Relaxed structures from a DFT study of Ta on Si's site at the Si core of the 30° Shockley partial in SiC (F-43m)

They can include metastable forms and reference structures, such as a clean host or a free molecule. Learned potentials proposed many of the starting structures, and made any amorphous part.

The defect in the dipole's cell (C288Si287Ta, net moment 1 μB), relaxed in r2SCAN:
576
Lattice="16.4965 -15.1155 0.7512 15.6266 15.1155 -0.6638 0 0 12.3218" pbc="T T T"
C 9.611 7.222 -0.265
Si 20.336 5.352 -0.173
C 20.32 7.229 -0.175
Si 11.407 7.848 -0.184
Si 22.09 7.863 -0.23
C 11.429 9.745 -0.159
Si 13.27 2.824 -0.093
C 13.222 4.709 -0.143
C 18.57 4.716 -0.13
Si 15.002 5.337 -0.124
C 14.987 7.224 -0.132
Si 16.766 7.851 -0.13
C 16.773 9.737 -0.102
Si 13.226 10.369 -0.102
Si 18.549 10.363 -0.123
C 18.571 12.247 -0.069
Si 11.666 0.299 0.041
C 13.278 12.261 -0.028
Si 15.076 12.898 -0.014
C 9.973 -0.364 0.116
Si 9.988 -2.252 0.23
Si 20.596 -2.184 0.19
C 22.527 -5.335 0.32
Si 8.253 -4.814 0.366
Si 24.343 -4.729 0.425
C 8.273 -2.994 0.361
C 6.462 -5.39 0.453
C 24.444 -2.83 0.476
Si 4.708 -2.234 0.549
Si 26.216 -2.188 0.709
C 4.736 -0.338 0.66
Si 3.05 0.319 0.746
C 31.687 -0.321 0.846
Si 29.935 0.318 0.9
C 3.238 2.21 0.916
C 26.32 -0.292 0.961
Si 5.06 2.818 0.977
Si 26.526 2.896 1.133
C 5.099 4.711 1.061
C 24.754 2.342 1.245
C 26.545 4.766 1.166
Si 6.907 5.313 1.193
C 7.368 -0.502 1.26
C 8.785 2.143 1.319
C 10.526 4.698 1.331
Si 22.993 5.391 1.282
C 22.982 7.257 1.293
Si 8.717 7.85 1.257
Si 10.566 2.806 1.385
Si 21.263 2.855 1.395
C 15.901 4.711 1.423
C 21.233 4.733 1.359
Si 12.315 5.33 1.382
Si 17.674 5.34 1.411
C 12.306 7.223 1.37
C 17.657 7.224 1.405
Si 14.094 7.849 1.407
Si 19.431 7.852 1.377
C 14.109 9.74 1.437
C 19.43 9.732 1.399
Si 15.895 10.368 1.45
C 23.104 -0.33 1.455
Si 19.589 0.324 1.545
C 14.178 2.195 1.47
C 19.511 2.208 1.455
Si 15.948 2.826 1.468
C 15.938 12.259 1.514
Si 17.724 12.895 1.499
C 12.523 -0.326 1.619
C 17.839 -0.318 1.578
Si 9.002 0.268 1.572
Si 14.277 0.309 1.58
Si 24.739 0.524 1.583
C 14.403 -12.902 1.693
Si 16.188 -12.271 1.673
C 16.232 -10.382 1.732
Si 18.019 -9.755 1.745
Si 16.218 -4.719 1.74
C 16.166 -2.835 1.689
Si 12.608 -2.21 1.707
Si 17.931 -2.203 1.687
Si 12.691 -9.735 1.779
C 12.69 -7.856 1.797
C 18.033 -7.864 1.767
Si 14.465 -7.231 1.767
Si 19.822 -7.241 1.803
C 14.444 -5.348 1.754
C 19.812 -5.348 1.782
Si 10.887 -4.734 1.817
Si 21.6 -4.722 1.833
C 10.853 -2.853 1.782
C 21.567 -2.826 1.757
Si 7.359 -2.303 1.842
Si 23.359 -2.18 1.84
C 23.419 -7.891 1.924
Si 9.135 -7.245 1.896
C 9.123 -5.379 1.909
C 25.236 -5.361 1.994
Si 5.576 -4.763 2.008
C 5.59 -2.892 2.038
Si 27.041 -4.74 2.13
Si 5.799 0.273 2.116
C 27.104 -2.844 2.225
Si 28.908 -2.219 2.281
C 2.192 -0.326 2.279
Si 0.447 0.316 2.33
C 29.038 -0.323 2.421
Si 27.308 0.326 2.51
C 5.989 2.152 2.508
C 27.38 2.225 2.644
Si 25.66 5.387 2.729
Si 7.817 2.741 2.783
Si 23.89 2.947 2.814
C 7.814 4.66 2.769
C 23.876 4.798 2.808
Si 9.609 5.311 2.847
C 9.614 7.217 2.82
Si 22.093 7.87 2.849
C 22.164 2.22 2.924
C 13.219 4.706 2.939
C 18.571 4.718 2.949
Si 20.338 5.354 2.907
C 14.988 7.223 2.949
C 20.322 7.233 2.904
Si 11.407 7.847 2.9
C 11.429 9.744 2.928
Si 22.221 0.328 3.022
C 11.481 2.182 2.967
C 16.852 2.199 3.018
Si 13.263 2.818 2.989
Si 18.611 2.835 2.991
Si 15 5.335 2.957
Si 16.768 7.852 2.951
C 16.779 9.741 2.978
Si 13.223 10.368 2.983
Si 18.559 10.368 2.957
C 18.602 12.259 3.009
C 15.187 -0.321 3.125
C 20.485 -0.311 3.104
Si 11.583 0.301 3.133
Si 16.937 0.314 3.104
C 13.274 12.261 3.061
Si 15.068 12.897 3.071
C 17.061 -12.904 3.203
Si 18.858 -12.275 3.215
C 13.507 -2.841 3.246
C 18.853 -2.833 3.244
Si 15.265 -2.205 3.216
C 9.789 -0.344 3.216
Si 13.532 -12.264 3.253
C 13.567 -10.375 3.303
C 18.906 -10.384 3.285
Si 20.703 -9.765 3.341
Si 15.348 -9.748 3.282
C 15.355 -7.861 3.303
Si 11.802 -7.234 3.35
Si 17.135 -7.234 3.304
C 11.784 -5.358 3.342
C 17.12 -5.347 3.288
Si 13.55 -4.723 3.295
Si 18.899 -4.72 3.304
Si 9.943 -2.22 3.314
Si 20.624 -2.195 3.26
C 10.031 -7.866 3.409
C 20.722 -7.867 3.357
Si 22.517 -7.244 3.435
C 22.525 -5.333 3.401
C 24.343 -2.76 3.444
C 6.455 -5.373 3.533
Si 8.217 -4.734 3.453
Si 24.323 -4.693 3.485
C 8.178 -2.818 3.453
Si 4.77 -2.242 3.625
C 4.948 -0.349 3.716
Si 26.193 -2.188 3.75
Si 3.15 0.304 3.809
C 31.66 -0.323 3.933
Si 24.772 0.524 3.95
C 26.421 -0.317 4.048
Si 29.914 0.319 3.991
C 3.262 2.198 3.99
Si 5.075 2.809 4.05
C 5.106 4.708 4.133
Si 26.538 2.903 4.218
C 26.55 4.771 4.248
C 24.78 2.339 4.332
Si 6.909 5.314 4.269
Si 8.712 7.865 4.33
C 8.751 2.124 4.419
C 10.519 4.688 4.415
C 21.232 4.73 4.435
Si 22.99 5.393 4.366
C 22.981 7.258 4.371
C 14.18 2.194 4.547
C 19.508 2.206 4.533
Si 10.553 2.791 4.474
Si 15.948 2.825 4.546
Si 21.262 2.848 4.469
C 15.902 4.711 4.503
Si 12.312 5.325 4.464
Si 17.674 5.34 4.49
C 12.305 7.218 4.451
C 17.656 7.224 4.485
Si 14.094 7.846 4.488
Si 19.429 7.851 4.457
C 14.11 9.738 4.517
C 19.428 9.73 4.483
Si 15.897 10.368 4.529
C 23.193 -0.277 4.581
Si 14.28 0.308 4.641
Si 19.582 0.321 4.627
C 15.942 12.258 4.589
Si 17.728 12.896 4.571
C 12.529 -0.329 4.666
C 17.833 -0.317 4.659
C 14.396 -12.901 4.775
Si 16.183 -12.269 4.754
C 16.23 -10.38 4.813
Si 18.018 -9.751 4.825
C 18.032 -7.861 4.847
Si 14.466 -7.229 4.848
C 14.445 -5.347 4.837
Si 16.218 -4.719 4.821
C 10.854 -2.859 4.836
C 16.168 -2.834 4.769
C 21.572 -2.811 4.838
Si 12.607 -2.213 4.773
Si 17.935 -2.202 4.76
Si 8.929 0.26 4.824
Si 12.694 -9.732 4.861
C 12.692 -7.854 4.88
Si 19.822 -7.237 4.884
C 19.815 -5.342 4.863
Si 10.888 -4.737 4.883
Si 21.604 -4.708 4.91
Si 23.359 -2.143 4.884
C 23.418 -7.888 5.002
Si 9.135 -7.248 4.956
C 9.124 -5.383 4.955
C 25.223 -5.335 5.06
Si 5.573 -4.767 5.1
Si 7.337 -2.296 5.104
Si 27.029 -4.733 5.209
C 5.577 -2.901 5.151
C 27.066 -2.837 5.299
C 2.205 -0.323 5.324
Si 28.885 -2.211 5.36
Si 0.454 0.316 5.386
Si 5.722 0.291 5.369
C 29.009 -0.315 5.521
Si 27.256 0.339 5.603
C 5.957 2.177 5.606
C 7.34 -0.49 5.684
C 27.379 2.231 5.729
C 7.809 4.67 5.85
Si 25.655 5.391 5.808
Si 7.798 2.757 5.873
Si 23.892 2.912 5.881
C 23.879 4.781 5.883
Si 9.606 5.317 5.926
C 9.611 7.225 5.895
Si 22.09 7.863 5.929
C 11.499 2.183 6.046
C 22.156 2.232 6.001
C 13.223 4.709 6.019
C 18.57 4.717 6.029
Si 15.002 5.336 6.037
Si 20.335 5.353 5.983
C 14.988 7.223 6.03
C 20.32 7.229 5.983
Si 11.406 7.849 5.978
Si 16.767 7.85 6.032
C 11.427 9.747 6.002
Si 18.55 10.363 6.038
Si 22.245 0.353 6.081
C 16.849 2.198 6.098
Si 13.27 2.823 6.068
Si 18.609 2.834 6.068
C 16.774 9.736 6.059
Si 13.223 10.368 6.06
C 18.572 12.247 6.092
C 13.273 12.261 6.131
Si 15.074 12.898 6.147
C 15.17 -0.32 6.206
C 20.496 -0.301 6.168
Si 11.666 0.298 6.202
Si 16.927 0.313 6.182
C 17.064 -12.904 6.277
Si 13.53 -12.264 6.336
Si 18.862 -12.275 6.289
C 13.496 -2.837 6.326
C 18.85 -2.83 6.321
Si 15.258 -2.204 6.293
Si 20.617 -2.185 6.324
C 9.973 -0.365 6.277
C 13.568 -10.376 6.385
C 18.908 -10.385 6.36
Si 20.705 -9.768 6.417
Si 15.348 -9.748 6.363
C 15.355 -7.861 6.384
C 20.723 -7.87 6.437
Si 11.798 -7.229 6.43
Si 17.136 -7.234 6.384
C 11.775 -5.351 6.423
C 17.12 -5.347 6.369
Si 13.545 -4.72 6.375
Si 18.899 -4.718 6.383
Si 9.988 -2.253 6.391
C 10.022 -7.852 6.489
Si 22.516 -7.244 6.514
C 22.52 -5.333 6.481
Si 8.253 -4.814 6.527
C 8.273 -2.995 6.522
C 24.32 -2.758 6.503
C 6.463 -5.39 6.613
Si 24.312 -4.684 6.558
Si 4.708 -2.234 6.71
Si 26.151 -2.172 6.824
C 4.737 -0.338 6.821
Si 3.051 0.319 6.907
C 31.686 -0.321 7.007
C 26.308 -0.284 7.113
Si 29.933 0.319 7.059
C 3.238 2.21 7.077
Si 5.06 2.819 7.138
C 5.099 4.712 7.221
Si 26.525 2.9 7.292
C 26.545 4.768 7.327
C 7.369 -0.502 7.421
C 24.751 2.354 7.404
Si 6.907 5.314 7.352
Si 22.991 5.396 7.439
Si 8.712 7.861 7.408
C 8.786 2.144 7.48
Si 10.567 2.806 7.546
Si 21.259 2.864 7.539
C 10.526 4.699 7.492
C 21.231 4.741 7.513
Si 12.315 5.331 7.543
C 12.306 7.223 7.53
C 22.982 7.26 7.452
Si 19.432 7.852 7.536
C 23.081 -0.293 7.633
C 14.178 2.194 7.631
C 19.509 2.211 7.612
Si 15.948 2.825 7.628
C 15.902 4.711 7.584
Si 17.675 5.34 7.571
C 17.658 7.224 7.566
Si 14.095 7.849 7.568
C 14.109 9.741 7.597
C 19.431 9.732 7.56
Si 15.896 10.368 7.61
C 17.835 -0.316 7.734
Si 9.002 0.268 7.733
Si 14.277 0.309 7.741
Si 19.584 0.328 7.691
Si 24.73 0.534 7.728
C 15.938 12.259 7.673
Si 17.724 12.895 7.659
Si 16.188 -12.271 7.834
C 16.163 -2.835 7.844
Si 17.925 -2.202 7.832
C 12.523 -0.326 7.78
C 14.403 -12.902 7.853
C 16.232 -10.382 7.893
Si 18.019 -9.755 7.905
Si 12.692 -9.734 7.939
C 18.032 -7.864 7.928
Si 14.465 -7.23 7.927
C 14.444 -5.348 7.914
C 19.809 -5.347 7.943
Si 16.217 -4.719 7.899
C 10.854 -2.853 7.942
C 21.543 -2.821 7.913
Si 12.608 -2.21 7.867
Si 23.303 -2.142 7.918
C 12.69 -7.855 7.958
Si 19.82 -7.24 7.963
Si 10.888 -4.733 7.978
Si 21.592 -4.717 7.987
Si 7.36 -2.303 8.003
C 23.417 -7.89 8.083
Si 9.135 -7.244 8.056
C 9.124 -5.378 8.07
C 25.222 -5.336 8.136
Si 5.576 -4.763 8.169
C 5.59 -2.892 8.199
Si 27.031 -4.733 8.283
Si 5.799 0.273 8.277
C 27.07 -2.834 8.36
Si 28.895 -2.216 8.43
C 2.192 -0.326 8.44
Si 0.446 0.316 8.49
C 29.032 -0.321 8.579
Si 27.303 0.33 8.661
C 5.99 2.152 8.668
C 27.379 2.228 8.803
Si 7.818 2.742 8.944
C 7.814 4.661 8.929
Si 25.662 5.393 8.889
Si 23.886 2.965 8.969
C 23.876 4.81 8.968
Si 9.608 5.315 9.004
C 9.611 7.223 8.974
Si 22.094 7.871 9.01
Si 22.19 0.387 9.147
C 11.482 2.182 9.128
C 22.15 2.259 9.074
Si 18.612 2.836 9.15
C 13.22 4.706 9.099
C 18.572 4.718 9.11
Si 15.001 5.335 9.118
Si 20.338 5.356 9.066
C 14.988 7.223 9.11
C 20.323 7.234 9.065
Si 11.406 7.85 9.057
Si 16.769 7.852 9.112
C 11.425 9.75 9.081
C 16.779 9.741 9.138
Si 13.221 10.37 9.139
Si 18.56 10.368 9.118
C 16.853 2.199 9.179
Si 13.264 2.818 9.15
C 13.267 12.263 9.213
C 18.603 12.259 9.17
Si 15.065 12.898 9.228
C 15.188 -0.321 9.286
C 20.474 -0.299 9.259
Si 11.584 0.301 9.294
Si 16.937 0.314 9.263
C 17.06 -12.904 9.364
Si 13.532 -12.263 9.412
Si 18.857 -12.276 9.375
C 18.905 -10.386 9.446
Si 15.347 -9.748 9.442
C 17.117 -5.348 9.449
C 13.508 -2.841 9.406
C 18.829 -2.831 9.395
Si 15.266 -2.205 9.375
Si 20.583 -2.185 9.387
C 9.79 -0.344 9.377
C 13.567 -10.375 9.464
Si 20.702 -9.767 9.502
C 15.353 -7.862 9.464
C 20.719 -7.87 9.518
Si 11.803 -7.232 9.51
Si 17.134 -7.236 9.464
C 11.785 -5.357 9.503
Si 13.551 -4.722 9.456
Si 18.893 -4.721 9.462
C 24.347 -2.763 9.531
Si 9.944 -2.219 9.476
C 10.032 -7.862 9.569
Si 22.513 -7.252 9.593
C 22.516 -5.339 9.557
Si 8.218 -4.734 9.614
Si 24.31 -4.713 9.641
C 8.179 -2.817 9.614
C 6.455 -5.372 9.694
Si 4.77 -2.243 9.785
Si 26.221 -2.176 9.911
C 4.948 -0.35 9.877
Si 3.149 0.303 9.969
C 31.658 -0.322 10.093
Si 24.79 0.566 10.077
C 26.417 -0.309 10.212
Si 29.912 0.32 10.15
C 3.262 2.197 10.15
Si 5.075 2.808 10.211
C 5.105 4.706 10.294
Si 26.544 2.914 10.378
C 26.553 4.778 10.409
Si 6.909 5.312 10.43
C 24.785 2.363 10.488
Si 22.991 5.397 10.529
C 22.982 7.26 10.534
Si 8.715 7.858 10.489
C 8.751 2.125 10.579
Si 10.553 2.792 10.634
Si 21.258 2.861 10.63
C 10.518 4.689 10.574
C 21.231 4.738 10.599
Si 12.312 5.326 10.624
C 12.304 7.22 10.609
C 17.657 7.223 10.647
Si 14.093 7.847 10.647
Si 19.43 7.851 10.618
C 19.428 9.729 10.644
C 23.162 -0.142 10.686
C 14.181 2.194 10.709
C 19.508 2.21 10.696
Si 15.95 2.825 10.708
C 15.903 4.711 10.664
Si 17.675 5.34 10.652
C 14.109 9.74 10.675
Si 15.896 10.368 10.689
C 15.939 12.259 10.747
Si 17.726 12.896 10.731
C 12.53 -0.329 10.828
C 17.831 -0.317 10.822
Si 14.281 0.308 10.803
Si 19.576 0.326 10.787
C 14.395 -12.901 10.935
Si 16.182 -12.27 10.915
C 16.166 -2.835 10.931
Si 12.608 -2.213 10.935
Si 17.929 -2.201 10.921
C 16.228 -10.381 10.974
Si 18.016 -9.754 10.986
Si 12.697 -9.729 11.022
C 12.693 -7.852 11.041
C 18.028 -7.866 11.008
Si 14.466 -7.229 11.01
Si 19.816 -7.248 11.045
C 19.803 -5.355 11.025
C 14.444 -5.346 10.998
Si 10.889 -4.736 11.045
Si 16.217 -4.72 10.983
C 10.855 -2.858 10.998
C 21.467 -2.845 10.969
Si 8.929 0.26 10.985
Si 9.136 -7.246 11.118
C 9.125 -5.381 11.116
Si 21.59 -4.741 11.068
Ta 23.363 -2.107 11.147
C 23.418 -7.89 11.162
C 25.227 -5.34 11.217
Si 5.573 -4.768 11.262
C 5.577 -2.901 11.312
Si 7.337 -2.296 11.264
Si 27.035 -4.735 11.368
C 27.079 -2.836 11.461
Si 28.896 -2.21 11.52
C 2.204 -0.324 11.484
Si 0.454 0.316 11.546
Si 5.721 0.29 11.53
C 29.011 -0.315 11.682
C 7.34 -0.49 11.844
Si 27.259 0.34 11.77
C 5.956 2.176 11.767
C 27.378 2.232 11.89
Si 7.798 2.756 12.034
Si 23.898 2.914 12.046
C 7.808 4.669 12.011
C 23.88 4.782 12.046
Si 25.657 5.393 11.97
Si 9.606 5.315 12.086
C 11.499 2.183 12.206
C 22.155 2.244 12.167
Si 18.61 2.834 12.234
C 20.493 -0.301 12.333
Si 16.929 0.313 12.347
Si 22.228 0.376 12.263
C 16.85 2.198 12.261
C 17.064 -12.905 12.437
C 15.171 -0.32 12.369
Si 13.531 -12.264 12.497
Si 18.862 -12.276 12.45
C 13.568 -10.376 12.546
C 18.907 -10.386 12.521
Si 15.347 -9.749 12.524
C 15.355 -7.862 12.545
Si 17.134 -7.235 12.545
C 17.118 -5.349 12.531
Si 13.546 -4.719 12.537
Si 18.895 -4.724 12.549
C 13.498 -2.837 12.488
C 18.84 -2.834 12.49
Si 15.26 -2.204 12.458
Si 20.705 -9.771 12.578
C 20.723 -7.872 12.597
Si 11.798 -7.229 12.592
C 11.776 -5.351 12.584
C 10.023 -7.851 12.651
Si 22.517 -7.251 12.677
